First-principles data

compound; case; functional; remark; 2D density of O(film)···Cu(electrode) close contacts [per nm²]; minimum distance between O in the film and Cu in the electrode [Å]; interatomic distance averaged over O(film)···Cu(electrode) contacts [Å]; 2D density of Zr(film)···Cu(electrode) close contacts [per nm²]; minimum distance between Zr in the film and Cu in the electrode [Å]; interatomic distance averaged over Zr(film)···Cu(electrode) contacts [Å]
a shorted capacitor of tetragonal (P4mm) PbZr0.5Ti0.5O3 (001) between Cu(001) electrodes; 16 cation planes thick, ending in (Zr,Ti)O2 below and PbO above, ordered alloy, fcc Cu strained to fit the film, single domain, polarized toward the top interface, at the interface that the polarization points away from; r2SCAN+rVV10; not checked against measurements; 12.6; 1.95; 1.95; 15.7; 2.74; 3.16